Simulation summary

tetragonal Br$_5$Ca$_2$Fr$_3$I$_2$ (I4/mmm) by r2SCAN shifted to the HSE06 gap with spin–orbit coupling -> onset of direct absorption at 1 per μm 4.91 eV, calculated onset above band gap 0.13 eV, onset of direct absorption at 10 per μm 5.52 eV, direct absorption at 589 nm 0.00 per μm, efficiency of an ideal solar cell 0.5 μm thick by direct absorption 0.0 %
tetragonal AlCuHg$_2$S$_4$ (I$\bar{4}$) by r2SCAN -> calculated least direct gap with spin-orbit coupling 0.47 eV
CeOI (P4/nmm) by r2SCAN+rVV10 -> mean electron mass 2.50 m_e
tetragonal Ga$_4$Ir$_3$RhSr$_2$ (P$\bar{4}$m2) by r2SCAN -> electrons per atom (filled shells, Ga 4p) 2.1, band centre from the Fermi level (filled shells, Ga 4p) -3.19 eV
orthorhombic CoFeZr (Imma) by r2SCAN -> wavelength (dip in reflectance) 410 nm, reflectance (dip in reflectance) 54 %
tetragonal InRu$_5$Ta$_4$ (P4/mmm) by r2SCAN -> plasma frequency 3.78 eV, rms Fermi velocity 3.40 ×10⁵ m/s, resistivity times mean free path 13.0 ×10⁻¹⁶ Ω m², lowest plasma frequency 1.15 eV, highest plasma frequency 4.56 eV, resistivity times mean free path along best axis 9.04 ×10⁻¹⁶ Ω m²
V2MoFe (Fm-3m) by r2SCAN -> elastic constant (C11) 328 GPa, elastic constant (C12) 83.3 GPa, elastic constant (C44) 89.9 GPa
cubic Al$_3$N$_4$Ti (Pm$\bar{3}$m) by r2SCAN -> calculated band gap 0.00 eV
Rb3BiSc2Se6 (C2/m) by r2SCAN shifted to the HSE06 gap with spin–orbit coupling -> onset of direct absorption at 1 per μm 2.77 eV, calculated onset above band gap 0.09 eV, onset of direct absorption at 10 per μm 2.79 eV, direct absorption at 589 nm 0.00 per μm, efficiency of an ideal solar cell 0.5 μm thick by direct absorption 7.2 %
rhombohedral PtSiSn (R$\bar{3}$m) by r2SCAN -> states at Fermi level with spin-orbit coupling 0.35 per eV per atom
cubic Au$_3$Gd$_3$Sb$_4$ (I$\bar{4}$3d) by r2SCAN+rVV10 -> shear modulus 45.2 GPa, Young's modulus 116 GPa, Poisson ratio 0.28, density 10.6 g/cm³, hydrostatic bulk modulus 89.0 GPa, universal anisotropy index 0.02
chenite CuH$_6$O$_{14}$Pb$_4$S$_2$ by r2SCAN -> electron density of states mass 12 m_e, effective density of conduction states at 300 K 1.1e+21 per cm³, distance to the next conduction band of its spin 1.71 eV, distance to the conduction bottom of the other spin 1.74 eV, hole mass 17 m_e, hole density of states mass 9.1 m_e
orthorhombic AuLa$_3$Rh (Cmcm) by r2SCAN (remark: elastically unstable) -> elastic constant (C11) 77.8 GPa, elastic constant (C12) 47.3 GPa, elastic constant (C13) 35.4 GPa, elastic constant (C22) 58.1 GPa, elastic constant (C23) 39.5 GPa, elastic constant (C33) 71.9 GPa
orthorhombic CsCuMnSe$_2$ (Cmme) by r2SCAN+rVV10 shifted to the HSE06 gap -> refractive index at 589 nm (along a) 2.51, refractive index at 589 nm (along b) 2.33, refractive index at 589 nm (along c) 2.45
rhombohedral H$_6$Li$_4$Rh (R$\bar{3}$c) by r2SCAN -> electrons per atom (filled shells, Rh 4d) 8.5, band centre from the Fermi level (filled shells, Rh 4d) -4.71 eV, electrons per atom (filled shells, H 1s) 1.3, band centre from the Fermi level (filled shells, H 1s) -6.11 eV
tetragonal CuGe$_4$La$_2$Pt$_3$ (P$\bar{4}$m2) by r2SCAN -> electrons per atom (filled shells, La 5d) 2.2, band centre from the Fermi level (filled shells, La 5d) -2.73 eV, electrons per atom (filled shells, La 4f) 0.2, band centre from the Fermi level (filled shells, La 4f) -2.02 eV, electrons per atom (filled shells, Pt 5d) 8.9, band centre from the Fermi level (filled shells, Pt 5d) -3.94 eV
monoclinic CoFe$_4$Ir (C2/m) by r2SCAN -> nearest neighbours (Fe–Fe) 2.47 Å, nearest neighbours (Fe–Co) 2.48 Å, nearest neighbours (Fe–Ir) 2.55 Å
tetragonal Ga$_2$SbZr$_5$ (I4/mcm) by r2SCAN -> colour CIELAB (L*) 72, colour CIELAB (a*) 1, colour CIELAB (b*) 1, colour CIELAB (C*) 2
monoclinic In$_2$P$_2$Sr (P2$_1$/m) by r2SCAN+rVV10 shifted to the HSE06 gap -> calculated onset above band gap 0.62 eV, onset of direct absorption at 10 per μm 2.28 eV, direct absorption at 589 nm 7.3 per μm, efficiency of an ideal solar cell 0.5 μm thick by direct absorption 19.2 %
Sn3Te3Se (P21/m) by r2SCAN+rVV10 -> mean Bader charge (Sn) 0.80 e, mean Bader charge (Te) -0.52 e, mean Bader charge (Se) -0.85 e
monoclinic GaLi$_2$Mn$_3$O$_8$ (C2/m) by r2SCAN+U -> distance to the next valence band of its spin 1.71 eV
monoclinic Cu$_2$Mg$_3$Y$_4$ (C2/m) by r2SCAN -> states at the Fermi level 0.67 per eV per atom
rhombohedral IrRh$_3$Sr$_2$ (R$\bar{3}$m), 193Ir Mössbauer spectrum by r2SCAN -> isomer shift against Ir metal (Ir) 1.66 mm/s
orthorhombic CuNi$_2$Pt$_2$ (Immm) by r2SCAN -> bulk modulus 221 GPa
monoclinic AlFNaO$_4$P (C2/c) by r2SCAN -> electrons per atom (filled shells, F 2p) 5.7, band centre from the valence band top (filled shells, F 2p) -4.91 eV
triclinic Ga$_4$MgZn (P$\bar{1}$) by r2SCAN -> quadrupole coupling size (Zn) 10.8 MHz, highest NQR line (Zn) 3.08 MHz
orthorhombic Ba$_3$Rh$_2$Sn$_2$ (Pbcm) by r2SCAN -> field gradient Vzz (Rh) -8.10 ×10²¹ V/m², field gradient's asymmetry (Rh) 0.69
NbCo3B2 (P6/mmm) by r2SCAN -> mean Bader charge (Nb) 1.39 e, mean Bader charge (Co) -0.21 e, mean Bader charge (B) -0.38 e
tetragonal Al$_2$MgTe$_4$ (I$\bar{4}$2m) by r2SCAN+rVV10 -> hole mass (in the ab plane) 0.54 m_e, hole mass (along c) 1.4 m_e
monoclinic SSe$_3$Sn$_4$ (Pm) by r2SCAN+rVV10 -> electron mass (along b) 0.18 m_e, electron mass (along a) 0.21 m_e, electron mass (along c) 0.54 m_e
tetragonal Fe$_2$NiTa (P4/mmm) by r2SCAN -> absorption of a small sphere in water (400 to 700 nm) 8.2 μm²/μm³, absorption of a small sphere in water (700 to 1350 nm) 3.4 μm²/μm³
hexagonal GeYZn (P$\bar{6}$m2) by r2SCAN -> volume 20.2 Å³/atom